the Zr adatom on Si-terminated C49 ZrSi2(021), ideal cut by PBEsol + transition-state theory with r²SCAN vibrations (remark: the same calculation in r2SCAN missed its lab check on pure metals' adatoms; a lower path may exist; a lower form of the defect may exist; another, rearranged cut of this plane is lower; this ideal face wouldn't be stable in equilibrium) → decimal logarithm of the defect diffusivity in cm²/s for surface migration across [100] at 300 °C -17.7, base-10 logarithm of the surface mass-transport coefficient δD in cm³ s⁻¹ across [100] at 100 °C, stoichiometric material -59.2, base-10 logarithm of the surface mass-transport coefficient δD in cm³ s⁻¹ across [100] at 300 °C, stoichiometric material -41.7, base-10 logarithm of the surface mass-transport coefficient δD in cm³ s⁻¹ across [100] at 400 °C, stoichiometric material -36.9
single-layer Ga2Se3 with an α-In2Se3-type structure, at +4% biaxial strain, relaxed from a polar start, fourfold metal below and sixfold above by r²SCAN+rVV10 (remark: not checked against measurements; another form is lower than the polar one) → d_min(Ga–Se) for Ga with CN = 4 2.33 Å, largest Ga–Se interatomic distance for Ga with 4 neighbours 2.51 Å, d_min(Ga–Se) for Ga with CN = 6 2.56 Å, largest Ga–Se interatomic distance for Ga with 6 neighbours 2.76 Å
gas-phase dissociative ionization e⁻ + AsCl2(NEtMe) → AsCl(NEtMe)⁺ + Cl + 2 e⁻ by r²SCAN-D4//ωB97X-D3(BJ) (remark: not checked against measurements) → 0 K thermochemical threshold energy 10.00 eV
orthorhombic HfZrO4 (HZO) (Cmmm), interstitial Ti (Ti_{i}) by r²SCAN with HSE06 band edges (remark: a lower state may be missing; less sure for a partly filled d or f shell; the host's gap may be too narrow) → (3+/2+) thermodynamic transition level above the valence band edge 3.56 eV, (3+/2+) thermodynamic transition level below the conduction band edge 1.74 eV, (2+/+) thermodynamic transition level above the valence band edge 4.21 eV, (2+/+) thermodynamic transition level below the conduction band edge 1.08 eV
cyclo[CH2CH2CH2CH2CH] adsorbed on N-terminated ε-TaN(10-11) by rev-vdW-DF2 → shortest C-Ta distance (adsorbate C, surface Ta) 2.31 Å, shortest H-Ta distance (adsorbate H, surface Ta) 2.03 Å, maximum C-C bond length within the adsorbate 1.55 Å, intra-adsorbate C–H bond length 1.16 Å
freestanding (010)-oriented ZrO2 thin film 6 cation layers thick, cut from the ferroelectric orthorhombic Pca2_1 phase, polar axis c, with 1 × (O added as a peroxide) on each face per 27 Å² cell by r²SCAN+rVV10 (remark: not checked against measurements; the k-mesh can miss a band edge) → electron affinity E_vac − EC (bulk EC, avg. of both faces) 3.30 eV
bare a-Al2O3, ligand transfer O* + NbF5 → O-NbF4* + F*, which hands F to a top Al atom (originally bonded to 3 O), 1.11 nm² cell by HSE06-D3(BJ)//r²SCAN+rVV10 (remark: not checked against measurements; a ligand has nearly transferred in the adsorbed state; one patch of a glass that a learned potential made; other bonds change too) → adsorption energy E_ads prior to reaction, with negative values for exothermic adsorption -3.04 eV
Al-terminated D513 Ni2Al3(10-10) with a flat, clean surface, primitive surface cell by DFT (r2SCAN) (remark: not checked against measurements) → interband reflection probability of electrons 0.51
bare W(110), reaction HfCp(NMe2)3 → C11H22HfN3* + H* (by C-H scission; HfCp(NMe2)3 = (cyclopentadienyl)tris(dimethylamido)hafnium) at a full inhibitor layer of trimethoxy(phenyl)silane (bound by SiPh(OMe)3 → SiC9H13O3* + ½ H2; 1.3 per nm²), less one molecule per cell,, 1.48 nm² cell, gas at 10 Pa by transition-state theory on rev-vdW-DF2//r²SCAN+rVV10 (remark: not checked against measurements; a spectator ligand has slipped on or left its metal; an unconfirmed saddle; with estimated vibrations) → log10 of the reverse rate constant in s⁻¹ at 250 °C 2.4
InGaZnO4 (R3m) containing 3.1×10²¹ cm⁻³ of Ge_Ga defects (25% of Ga sites), crystal with Ga and Zn in separate layers, periodic array of neutral dopants, at the undoped r2SCAN lattice, no spin-orbit coupling by DFT (r2SCAN) (remark: not checked against measurements) → cell volume times rms matrix element of the dopant potential between conduction states separated by 1.12 Å⁻¹ and lying 2.69 eV from the band edge 61 eV Å³
As2Se3 in non-crystalline form, reaction As-Se + H2O → As-OH + H-Se of one molecule with one As-Se bond, at one 2.43 Å bond picked as typical, with the attacked As bonded to 3 Se, and the leaving Se to 2 As at an angle of 98° to the bond by rev-vdW-DF2 on r²SCAN+rVV10 geometries (remark: the same calculation in r2SCAN+rVV10 missed its lab check on reaction energies; a learned potential made the glass) → ΔE_rxn (vs. free molecule + empty glass, negative = favourable) 0.79 eV
5-layer WSe2 with AbA BcB AbA CaC AbA stacking, sites lettered from the bottom, anions in capitals by DFT-LDA (remark: not checked against measurements; the LDA lacks long-range dispersion) → interlayer binding energy per interface 12.44 meV/Å²
Th solute atom at the [001] symmetric tilt Σ5 (310) grain boundary in face-centred cubic Ir, one solute atom per 0.94 nm² by DFT (r2SCAN) (remark: this method missed its lab check) → solute segregation energy to the lowest-energy site from a substitutional site in bulk Ir (negative if bound) -3.96 eV
perovskite SrTiO3 with 2 La substituting for Sr and 1 Sr vacancy per 4 formula units, lowest arrangement found, stress-free, space group Amm2, pseudocubic axes a ≤ b ≤ c by r²SCAN+rVV10 (remark: not checked against measurements; the cell is polar, so this may be a frozen ferroelectric's response; omits the quantum motion that keeps real SrTiO3 non-polar; includes local shifts around the defects) → ionic dipole moment per unit volume from formal charges 7.3 μC/cm2
hexagonal NbN (niobium nitride) (P-6m2), Cu dopant on a Nb site (Cu_{Nb}) by optB86b-vdW on r²SCAN geometries (remark: not checked against measurements) → solution energy of Cu relative to bulk Cu and bulk Nb 3.98 eV
InGaZnO4 in a low-density amorphous state at 5.24 g/cm³, O atom (bonded to 2 In, 1 Ga and 1 Zn; 3.60 Å from the defect) at an O vacancy holding one H (charge +1; as H on metal; the missing O was bonded to 2 In and 2 Zn; nearest metals In at 2.2 Å, Zn at 2.3 Å, Zn at 3.2 Å, In at 3.3 Å and Ga at 3.5 Å) by LAK on r²SCAN geometries (remark: such values missed their lab check; a learned potential made the glass; includes a lasting rearrangement of the glass; the sign means little, as η is near 1) → C_Q(¹⁷O) -1.42 MHz
Si27C18O45H54 model of organosilicate glass (SiCOH) with a methyl-to-silicon ratio of 2:3, one NO molecule by transition-state theory on rev-vdW-DF2 on r²SCAN+rVV10 geometries (remark: not checked against measurements; the glass is a bond-switching model; the search can miss sites where the gas takes an electron or reacts; uncertain by an order of magnitude or more; a real film may be far more permeable; in some cells one of the path's saddles is unconfirmed, so the barrier may be too low, or the top is approximate, as no saddle converged, or what the saddle joins is unconfirmed) → log10 permeability in mol/(m s Pa) at 25 °C (dilute-gas limit, median of 5 cells) -17.9, log10 permeability in mol/(m s Pa) at 200 °C (dilute-gas limit, median of 5 cells) -16.6, log10 permeability in mol/(m s Pa) at 400 °C (dilute-gas limit, median of 5 cells) -15.8
cubic Ag (silver) (Fm-3m), three-layer twin on (111), both faces together by DFT (r2SCAN) (remark: not checked against measurements) → planar fault energy 19.8 mJ/m², unrelaxed fault energy 20.1 mJ/m²
aluminum cluster containing 5 atoms, supported on rhodium(111), lowest heaped or upright form by DFT (PBEsol) → d_min(Al-Al) in the cluster 2.58 Å, shortest distance to a surface Rh atom 2.36 Å, net atomic charge summed over the cluster, Bader method 4.44 e, ms of the cluster (Hirshfeld, net) 0.0 Bohr magnetons, binding energy of the cluster to the surface, relative to the free cluster in the same frozen geometry (positive if bound) 14.33 eV
fluorite AuAl2(110) with a flat, clean surface, 153 Å² surface cell by PBEsol+SOC + Boltzmann transport (remark: the same calculation in r2SCAN missed its lab check on pure metals; the bare face reconstructs in this cell) → diffusivity of surface scattering, 1 - p (0 if perfectly specular) 0.271, surface-scattering contribution to the resistivity–thickness product per surface, thick-film limit, averaged over current directions 5.41 μΩ cm nm, (ρ − ρ_bulk)·d per surface of a thick film, current parallel to [1-10] 3.22 μΩ cm nm, (ρ − ρ_bulk)·d per surface of a thick film, current parallel to [001] 7.69 μΩ cm nm, degree of diffuse electron scattering 1 - p without relaxation (0 when purely specular) 0.212, surface-scattering contribution to the resistivity–thickness product per surface, thick-film limit, for fully diffuse scattering (p = 0) 19.94 μΩ cm nm
N on O's site in amorphous In-Ga-Zn oxide (In:Ga:Zn = 1:1:4), at an O site originally bonded to Ga at 1.84 Å, Ga at 1.88 Å, Zn at 2.02 Å, Zn at 2.25 Å by HISS (remark: a learned potential made the glass; not checked against measurements, and a related check on crystals missed; a single hole may be bound too weakly; one site in one model; includes a lasting rearrangement of the glass) → effective U parameter (correlation energy) -0.48 eV
beta-silicon nitride, Rh dopant on a Si site (Rh_{Si}), net spin 0 μB at charge -3 and 1 μB at charge -4 by DFT (r2SCAN) (remark: one charge is never the lowest (negative U); the spin is unsure; an unsure charge correction; such values missed their lab check) → spectral width of the emission at T = 0 K (h⁺ capture, initial q = -4) 0.50 eV
CoSi2 (cobalt disilicide), type-B ledge (close-packed, with a triangular microfacet as its riser) on the (111)-oriented surface, fluorite structure, unreconstructed, terrace ending in a whole Si-Co-Si layer, one layer high, from the vicinal (553) surface with terraces 14.1 Å wide, lowest-energy edge termination in PBEsol at midway chemical potentials, whose least coordinated atom is Co with 6 neighbours, stoichiometric, for the Co atom with 6 neighbours within 2.76 Å by DFT (PBEsol) → displacement u⊥ from the bulk lattice site (normal to the vicinal plane, positive outwards) 0.01 Å, average change from bulk in the lengths of bonds to neighboring atoms -0.2 %, centroid of the occupied d-projected DOS with respect to EF -1.94 eV
bare Cu(111) surface, reaction Hf(NMe2)4 → Hf(NMe2)3* + NMe2* (Hf(NMe2)4 = tetrakis(dimethylamido)hafnium) at a full inhibitor layer of pyrrole (bound by pyrrole → C4H4N* + ½ H2; 4.0 per nm²), 1.48 nm² cell, gas at 10 Pa by transition-state theory on optB88-vdW//r²SCAN+rVV10 (remark: not checked against measurements; the inhibitors move aside, over an unknown barrier; with estimated vibrations) → log10 of the surface reaction rate constant relative to the adsorbed state, k in s⁻¹, T = 250 °C 1.9